We ran LAK on O_i in a TiN(111)/a-HfO2/TiN(111) stack with 5.2 extra O atoms/nm² (distance to the outermost electrode plane 1.3 Å, interface 2, sheet density 8.6×10¹³ cm⁻²) (remark: one site in one model; the defect moves or rebonds away from this site; includes a wider rearrangement of the stack; only its sign was checked against measurements) and found that its electron Schottky barrier shift (positive if the effective work function rises) is 0.39 eV.